DFT results

Within r²SCAN+rVV10, tetragonal (P42/nmc) ZrO2 with N on 3.12% of the anion sites and H on 3.12% of the anion sites (stress-free, Zr32O60N2H2 cell) (remark: this method missed its lab check) is found to have a direction-averaged clamped-strain static permittivity of 45.1, a minimum principal static dielectric constant (clamped, constant strain) of 19.7, an intermediate principal value of the clamped static dielectric tensor of 57.2 and a maximum principal static dielectric constant, strain-clamped of 58.5.